DFT results

CoWMo6 (space group C2/m)
functional: EAM (force field)
remark: not the ground state; doubtful: the cell and its end members may not have kept one structure
energy relative to the composition-weighted average of WMo<sub>3</sub> and CoMo<sub>3</sub> in their Immm forms: 16.45 meV per atom